When hexagonal FeSbS2Te2 (space group P-6m2, hexagonal) is calculated with rev-vdW-DF2, the N(E) within ~0.2 eV of E_F is 0.649 states/eV per atom, the spin polarization P close to the Fermi level is -12.29 % and the maximum site-projected spin moment is 1.393 Bohr magnetons.
We ran PBE on LuIn2Bi2As (space group P-6m2) and found that its N(E) within ~0.2 eV of E_F is 0.061 states/eV per atom.
When hexagonal TaBiSe4 (space group P-6m2, hexagonal) (-1.5% isotropic strain within the (0001) plane) is calculated with rev-vdW-DF2, the N(E) within ~0.2 eV of E_F is 0.757 states/eV per atom.
We ran LDA on monoclinic Ni2GeSi (space group P2_1/m, monoclinic) (+2.4% biaxial (001) strain at constant perpendicular cell length) and found that its N(E) within ~0.2 eV of E_F is 0.279 states/eV per atom.
We ran PBE on monoclinic CuNi2Co (space group P2/m, monoclinic) (-3.6% biaxial (010) strain at constant perpendicular cell length) and found that its N(E) within ~0.2 eV of E_F is 1.214 states/eV per atom, its average band velocity magnitude at E_F is 2.452 10⁵ m/s, its spin polarization P close to the Fermi level is -70.62 % and its maximum site-projected spin moment is 1.548 Bohr magnetons.
When Ag3Sb (space group P63/mmc) is calculated with PBE+D3(BJ) (remark: doubtful), the N(E) within ~0.2 eV of E_F is 0.178 states/eV per atom.
We ran revPBE on tetragonal VHfO4 (space group P4/mmm, tetragonal) and found that its N(E) within ~0.2 eV of E_F is 0.326 states/eV per atom, its spin polarization P close to the Fermi level is 100 % and its maximum site-projected spin moment is 1.064 Bohr magnetons.
We ran PBEsol on orthorhombic Ga2Nb3Zr3 (space group Pmm2, orthorhombic) (fixed Ta3Nb3Ga2 cell) and found that its N(E) within ~0.2 eV of E_F is 1.181 states/eV per atom.
We ran rev-vdW-DF2 on CuGaO2 (space group Cmc21) (+1.6% uniaxial strain along [001], other dimensions held) (remark: doubtful) and found that its N(E) within ~0.2 eV of E_F is 0.173 states/eV per atom.
We ran r2SCAN on monoclinic Ni3PtGeSi3 (space group Pm, monoclinic) (uniaxial [100] strain of -1%) and found that its N(E) within ~0.2 eV of E_F is 0.278 states/eV per atom, its E_strained − E_unstrained is 0.850 meV atom⁻¹ and its applied uniaxial stress (σ > 0 for tension) is -2.063 GPa.
When tetragonal Al4CuNi (space group P4/mmm, tetragonal) is calculated with PBEsol (remark: doubtful: the k-mesh, or the interpolation on it, may be too coarse), the N(E) within ~0.2 eV of E_F is 0.338 states/eV per atom.
When tetragonal TaSiAs (space group P4/nmm, tetragonal) is calculated with BLYP, the N(E) within ~0.2 eV of E_F is 0.287 states/eV per atom.